First-principles data

Task: estimate the CHGNet 0.3.0 (machine-learned potential) result for tetragonal MnFe2Ni (No. 123) (uniaxial ε_[001] = +2%, ε_⊥ = 0).
Answer: total energy per atom referenced to zero strain 2.154 meV per atom and uniaxial tensile stress (negative in compression) 3.683 GPa

Task: estimate the GGA-PBE result for cubic PbLi2Sn (No. 225) (shear strain of +1.5% between the [110] and [001] directions).
Answer: total energy per atom referenced to zero strain 0.186 meV per atom and stress in shear 0.274 GPa

Task: estimate the CHGNet 0.3.0 (machine-learned potential) result for cubic carbon (No. 227) (+2% biaxial strain parallel to (001)).
Answer: total energy per atom referenced to zero strain 9.375 meV per atom and average in-plane normal stress (+ tensile, − compressive) 13.56 GPa

Q: What does HSE06+D3(BJ) give for trigonal Mg4As2O9 (No. 165) (-1.2% biaxial strain parallel to (0001)) (remark: doubtful: it includes the strain energy of another functional's geometry)?
A: The total energy per atom referenced to zero strain is -9.825 meV per atom.

Task: estimate the MACE-MPA-0 (machine-learned potential) result for θ-CuGa2 (P4/mmm) (-2.25% biaxial strain in the (001) plane).
Answer: total energy per atom referenced to zero strain 5.544 meV per atom and average in-plane normal stress (+ tensile, − compressive) -2.602 GPa

Task: estimate the PET-MAD-S 1.6 (machine-learned potential) result for trigonal W2MoN3 (No. 156) (-2% biaxial strain parallel to (0001)).
Answer: total energy per atom referenced to zero strain 5.707 meV per atom and average in-plane normal stress (+ tensile, − compressive) -3.756 GPa

Q: What does r²SCAN+D3(BJ)+SOC give for trigonal ordered W0.5Mo0.5S2 (No. 164) (under biaxial strain of +1% in the (0001) plane, other dimensions fixed)?
A: The total energy per atom referenced to zero strain is 3.356 meV per atom and the average in-plane normal stress (+ tensile, − compressive) is 2.938 GPa.

Task: estimate the GFN1-xTB (tight binding) result for Ti2CN (R-3m) (+4.5% uniaxial strain along [1-100]).
Answer: total energy per atom referenced to zero strain 18.25 meV per atom and uniaxial tensile stress (negative in compression) 12.79 GPa

Task: estimate the GFN1-xTB (tight binding) result for tetragonal ordered InP0.5As0.5 (No. 122) (uniaxial ε_[001] = +1.5%, ε_⊥ = 0).
Answer: total energy per atom referenced to zero strain 1.483 meV per atom and uniaxial tensile stress (negative in compression) 1.141 GPa

Task: estimate the GGA-PBEsol result for trigonal Al3P2As (No. 156) (-1.6% biaxial strain parallel to (0001)).
Answer: total energy per atom referenced to zero strain 6.275 meV per atom and average in-plane normal stress (+ tensile, − compressive) -2.960 GPa

Q: What does MACE-MPA-0+D3(BJ) (machine-learned potential) give for trigonal ScIn2YN4 (No. 156) (+3% biaxial strain parallel to (11-20))?
A: The total energy per atom referenced to zero strain is 13.32 meV per atom and the average in-plane normal stress (+ tensile, − compressive) is 4.725 GPa.

Q: What does MACE-MPA-0 (machine-learned potential) give for tetragonal CaLaAlO4 (No. 107) (+2% biaxial strain parallel to (110))?
A: The total energy per atom referenced to zero strain is 9.444 meV per atom and the average in-plane normal stress (+ tensile, − compressive) is 5.920 GPa.

Task: estimate the LDA result for FeNiB2 (Pmn21) (-1% biaxial strain in the (001) plane).
Answer: total energy per atom referenced to zero strain 2.570 meV per atom and average in-plane normal stress (+ tensile, − compressive) -5.603 GPa

Q: What does GGA-PBEsol give for rhombohedral ordered InP0.25As0.75 (No. 160) (uniaxial ε_[11-20] = +2.4%, ε_⊥ = 0)?
A: The total energy per atom referenced to zero strain is 4.732 meV per atom and the uniaxial tensile stress (negative in compression) is 2.286 GPa.

Q: What does PET-MAD-S 1.6+D3(BJ) (machine-learned potential) give for rhombohedral ordered Sn0.2Si0.8C (No. 160) (shear strain of +2.25% between the [1-100] and [0001] directions)?
A: The total energy per atom referenced to zero strain is 2.118 meV per atom and the stress in shear is 2.726 GPa.

Task: estimate the PBEsol+D3 result for orthorhombic InAlAsBi (No. 25) (under biaxial strain of -3% in the (100) plane, other dimensions fixed).
Answer: total energy per atom referenced to zero strain 21.91 meV per atom and average in-plane normal stress (+ tensile, − compressive) -4.164 GPa

Q: What does GGA-PBEsol give for trigonal titanium dioxide (No. 152) (+1% biaxial strain parallel to (0001))?
A: The total energy per atom referenced to zero strain is 0.693 meV per atom and the average in-plane normal stress (+ tensile, − compressive) is 0.678 GPa.

Q: What does optB88-vdW give for orthorhombic ordered PbTi0.5Hf0.5O3 (No. 25) (under biaxial strain of -3% in the (001) plane, other dimensions fixed)?
A: The total energy per atom referenced to zero strain is 30.18 meV per atom and the average in-plane normal stress (+ tensile, − compressive) is -12.43 GPa.

Q: What does rigid-ion Morse (force field) give for tetragonal Ba3Ti2SnO9 (No. 123) (under biaxial strain of +2.4% in the (100) plane, other dimensions fixed)?
A: The total energy per atom referenced to zero strain is 15.84 meV per atom and the average in-plane normal stress (+ tensile, − compressive) is 7.479 GPa.

Q: What does GFN1-xTB (tight binding) give for CoNiSi2 (Pmn21) (-1.5% biaxial strain in the (100) plane, other dimensions held)?
A: The total energy per atom referenced to zero strain is 6.016 meV per atom and the average in-plane normal stress (+ tensile, − compressive) is -5.154 GPa.

Task: estimate the PET-OMat-S+D3(BJ) (machine-learned potential) result for monoclinic SnSSe (No. 12) (+1% uniaxial strain parallel to [010]).
Answer: total energy per atom referenced to zero strain 0.783 meV per atom and uniaxial tensile stress (negative in compression) 0.982 GPa

Q: What does PET-MAD-S 1.6 (machine-learned potential) give for GeSi2O6 (C2) (-2% biaxial strain in the (001) plane)?
A: The total energy per atom referenced to zero strain is 2.805 meV per atom and the average in-plane normal stress (+ tensile, − compressive) is -1.774 GPa.

Q: What does GGA-PBEsol give for monoclinic ordered Sn0.25Ge0.75Te (No. 8) (under biaxial strain of -1.5% in the (001) plane, other dimensions fixed)?
A: The total energy per atom referenced to zero strain is 4.142 meV per atom and the average in-plane normal stress (+ tensile, − compressive) is -1.604 GPa.

Task: estimate the GGA-PBE result for SrPbHfTiO6 (I-4) (+2% biaxial strain in the (100) plane).
Answer: total energy per atom referenced to zero strain 7.029 meV per atom and average in-plane normal stress (+ tensile, − compressive) 3.926 GPa